PdMoNb2 [P4/mmm] by vdW-DF3-opt1 -> density of electronic states g(E) within roughly 0.2 eV on either side of the Fermi level 0.936 states/eV per atom, mean Fermi speed 3.859 10⁵ m/s